Si₇GeSn₆ (#44) / PBEsol / E_form: 0.13 eV/atom